DFT results

- Ga6SbAs5 (P3m1), +3% biaxial strain in the (11-20) plane: PBEsol volume 25.0 Å³/atom